Computed values

1. C2 BaTi2O5(10-1)/P-4m2 InGaP2(100) [zincblende (110)] stack: r²SCAN+rVV10 with HSE06 band edges valence offset (film less substrate) -2.40 eV, conduction offset (film less substrate) -0.61 eV
2. F-43m GaN(100)/I23 Bi12GeO20(100) stack: r²SCAN+rVV10 with HSE06 band edges valence offset (film less substrate) 0.40 eV
3. I4_1/a SrMoO4(112)/I-42d SiO2(110) stack: r²SCAN+rVV10 with HSE06 band edges valence offset (film less substrate) 0.71 eV, conduction offset (film less substrate) -1.94 eV
4. P4_2/mnm SnO2(101)/P4_2/mnm TiO2(100) stack: r²SCAN+rVV10 with HSE06 band edges valence offset (film less substrate) -0.33 eV, conduction offset (film less substrate) -0.85 eV